Computed values

[PBEsol] Ba₁₃Sn₅Te₁₂ (space group P3̄m1): cell volume per atom = 39.7 A^3/atom
[Boltzmann equation in PET-MAD, on a structure that the potential relaxed and DFT didn't] ZnVPN₄ (space group I2₁2₁2₁), temperature: 300: average phonon thermal conductivity at 300 K from Boltzmann transport with an ML potential = 16.52 W/(m K), highest principal lattice thermal conductivity at 300 K from the Peierls–Boltzmann equation with a machine-learned force field = 19.03 W/(m K), κL along the lowest-κ direction at 300 K (MLIP, BTE) = 15.07 W/(m K), ratio of largest to smallest principal lattice thermal conductivity at 300 K from the phonon Boltzmann equation with a machine-learnt potential = 1.26, average lattice thermal conductivity without isotope scattering at 300 K from the Boltzmann transport equation with a machine-learned interatomic potential = 16.85 W/(m K), mode-averaged relative phonon linewidth ⟨Γ/ω⟩ (MLFF + BTE, 300 K) = 0.89 %